Computed values

We ran r²SCAN+rVV10 on the reaction H(surface) + HF(g) → F(surface) + H2(g) on Ge(100)-(2×1), with one H on each dimer atom, after replacing 0.8 H per nm² by F (1.28 nm² cell) (remark: this method missed its lab check on metals) and found that its average reaction energy from zero to this coverage is -0.39 eV. We ran HSE06//r²SCAN+rVV10 on the reaction O(surface) + Br2(g) → 2 Br(surface) + 1/2 O2(g) on rearranged form of bare monoclinic ZrO2(001), after replacing 2.8 O per nm² by 2 Br each (1.07 nm² cell) (remark: not checked against measurements; a rebuilt layer, which a real surface needn't reach) and found that its average reaction energy from zero to this coverage is -0.03 eV. When the reaction HF(g) → HF(surface, split or whole) on fluorinated monoclinic HfO2(001), with 7.6 bridging F per nm², after adsorbing 3.8 HF per nm² (1.05 nm² cell) is calculated with rev-vdW-DF2//r²SCAN+rVV10 (remark: not checked against measurements; the starting surface has a lower form), the average reaction energy from zero to this coverage is -1.50 eV and the average reaction energy from 1.9 per nm² to this coverage is -1.45 eV. We ran RPBE//r²SCAN+rVV10 on the reaction 1/2 Br2(g) → Br(surface) on initially bare Rh(111), after adsorbing 12.1 Br per nm² (0.75 nm² cell) (remark: r2SCAN+rVV10 missed its lab check; a rebuilt layer, which a real surface needn't reach; r2SCAN+rVV10's magnetism here may be an artefact) and found that its average reaction energy from zero to this coverage is -0.70 eV and its average reaction energy from 8.0 per nm² to this coverage is -0.15 eV. When the reaction O(surface) + 2 HBr(g) → 2 Br(surface) + H2O(g) on initially clean a-Al2O3 after O → 2 Br exchange at 2.7 O sites per nm² (1.11 nm² cell) is calculated with HSE06//r²SCAN+rVV10 (remark: not checked against measurements; a rebuilt layer, which a real surface needn't reach; one patch of a glass that a learned potential made), the average reaction energy from zero to this coverage is -1.20 eV and the average reaction energy from 0.9 per nm² to this coverage is -0.86 eV. We ran r²SCAN+rVV10 on the reaction NH2(surface) + HBr(g) → Br(surface) + NH3(g) on partially Br-exchanged GaN(10-10) (2.0 NH2 per nm² replaced by Br), originally with one NH2 on each top Ga and one H on each top N (0.99 nm² cell) (remark: not checked against measurements) and found that its average reaction energy from zero to this coverage is -1.20 eV and its average reaction energy from 1.0 per nm² to this coverage is -1.18 eV. When the reaction HF(g) → HF(surface, split or whole) on Si(110), with one H on each top Si atom, after adsorbing 1.6 HF per nm² (1.25 nm² cell) is calculated with HSE06//r²SCAN+rVV10 (remark: r2SCAN+rVV10 missed its lab check on metals; a rebuilt layer, which a real surface needn't reach), the average reaction energy from 0.8 per nm² to this coverage is -1.23 eV. When the reaction HF(g) → HF(surface, split or whole) on diamond(111), with one H on each top C atom, after adsorbing 6.8 HF per nm² (0.88 nm² cell) is calculated with (RPA+rSE)@PBEsol//r²SCAN+rVV10 (remark: r2SCAN+rVV10 missed its lab check on metals; a rebuilt layer, which a real surface needn't reach), the average reaction energy from zero to this coverage is 0.05 eV. We ran HSE06//r²SCAN+rVV10 on the reaction H(g) → H(surface) on 4H-SiC(000-1), with one H on each top C atom, after adsorbing 2.0 H per nm² (0.98 nm² cell) (remark: r2SCAN+rVV10 missed its lab check on metals; a rebuilt layer, which a real surface needn't reach; on the hexagonally stacked one of this polytype's two terraces) and found that its average reaction energy from zero to this coverage is -1.91 eV. When the reaction HF(g) → HF(surface, split or whole) on HF-covered hexagonal La2O3(0001) (0.8 HF per nm², starting from the bare surface) (1.20 nm² cell) is calculated with RPBE//r²SCAN+rVV10 (remark: not checked against measurements; a rebuilt layer, which a real surface needn't reach), the average reaction energy from zero to this coverage is -1.22 eV. We ran RPBE//r²SCAN+rVV10 on the reaction 1/2 O2(g) → O(surface) on Si0.5Ge0.5(100)-p(2×2) buckled dimers + 9.8 O/nm² (adsorbed on the bare surface) (1.23 nm² cell) (remark: r2SCAN+rVV10 missed its lab check on metals; a rebuilt layer, which a real surface needn't reach; one random arrangement of the alloy) and found that its average reaction energy from zero to this coverage is -3.56 eV and its average reaction energy from 6.5 per nm² to this coverage is -3.46 eV. We ran rev-vdW-DF2//r²SCAN+rVV10 on the reaction HF(g) → F(surface) + 1/2 H2(g) on initially clean Nb(110) after adsorption of 19.6 F atoms per nm² (0.92 nm² cell) (remark: r2SCAN+rVV10 missed its lab check; a rebuilt layer, which a real surface needn't reach) and found that its average reaction energy from zero to this coverage is -1.62 eV. We ran r²SCAN+rVV10 on the reaction HF(g) → F(surface) + 1/2 H2(g) on initially clean Au(111) after adsorption of 13.7 F atoms per nm² (0.87 nm² cell) (remark: this method missed its lab check; a rebuilt layer, which a real surface needn't reach) and found that its average reaction energy from zero to this coverage is 1.03 eV. We ran rev-vdW-DF2//r²SCAN+rVV10 on the reaction H(g) → H(surface) on H-covered rutile SnO2(110) at 3.1 H/nm², starting from the bare surface (1.29 nm² cell) (remark: not checked against measurements; a rebuilt layer, which a real surface needn't reach; electrons probably enter the slab's conduction band, so it's sensitive to the cell and method; sensitive to the slab's thickness) and found that its average reaction energy from zero to this coverage is -3.52 eV. We ran RPA@PBEsol//r²SCAN+rVV10 on the reaction NH2(surface) + HBr(g) → Br(surface) + NH3(g) on AlN(10-10), with one NH2 on each top Al and one H on each top N, after replacing 4.3 NH2 per nm² by Br (0.93 nm² cell) (remark: not checked against measurements) and found that its average reaction energy from zero to this coverage is -0.87 eV.